Crystal; Theory; Remark; Result
Nb(100) (Im-3m) with a TaN(100) (Fm-3m) overlayer; r2SCAN+rVV10; -; "work of separation W_sep 3.00 J m⁻²; shortest film–substrate distance 2.23 angstrom; CPD -0.518 eV"
CuBS2(110) (I-42d) with a Be(10-10) (P63/mmc) overlayer; r2SCAN+rVV10; this method failed a lab check: work of separation; work of separation W_sep 1.10 J m⁻²
SiB3(010) (Imma) with a Xe(110) (Fm-3m) overlayer; r2SCAN+rVV10; -; "work of separation W_sep 0.144 J m⁻²; shortest film–substrate distance 3.54 angstrom; interface dipole Δ -0.329 eV"
Rb2ZnCl4(001) (Pnma) with a TiAl(001) (P4/mmm) overlayer; r2SCAN+rVV10; this method failed a lab check: work of separation; work of separation W_sep 0.942 J m⁻²
Ti2AlN(10-10) (P63/mmc) with a Li(110) (Im-3m) overlayer, fit 2; r2SCAN+rVV10; -; "work of separation W_sep 1.30 J m⁻²; shortest film–substrate distance 2.10 angstrom; CPD -0.882 eV"
SrV2O6(001) (Pnma) with an AlInP2(100) (P-4m2) [zincblende (110)] overlayer; r2SCAN+rVV10; -; "work of separation W_sep 0.974 J m⁻²; shortest film–substrate distance 1.76 angstrom; interface dipole Δ 0.596 eV"
Ti2AlC(0001) (P63/mmc) with a Th(111) (Fm-3m) overlayer; r2SCAN+rVV10; -; "work of separation W_sep 3.10 J m⁻²; shortest film–substrate distance 2.94 angstrom; CPD -1.23 eV"
InPO4(010) (Cmcm) with a Cu(100) (Fm-3m) overlayer; r2SCAN+rVV10; this method failed a lab check: work of separation; work of separation W_sep 1.23 J m⁻²
BeO(10-10) (P63mc) with a La(100) (Fm-3m) overlayer; r2SCAN+rVV10; this method failed a lab check: work of separation; work of separation W_sep 0.924 J m⁻²
Cu(111) (Fm-3m) with a NiAs(10-10) (P63/mmc) overlayer, fit 4; r2SCAN+rVV10; -; "work of separation W_sep 2.04 J m⁻²; shortest film–substrate distance 2.26 angstrom; CPD 0.00418 eV"
NaCl(110) (Fm-3m) with a K2SiF6(110) (Fm-3m) overlayer, fit 2; r2SCAN+rVV10; -; "work of separation W_sep 0.417 J m⁻²; shortest film–substrate distance 2.68 angstrom; interface dipole Δ -0.887 eV"
InN(10-10) (P63mc) with a ZnGa2O4(111) (Fd-3m) overlayer, fit 2; r2SCAN+rVV10; -; "work of separation W_sep 2.29 J m⁻²; shortest film–substrate distance 1.81 angstrom; interface dipole Δ -1.34 eV"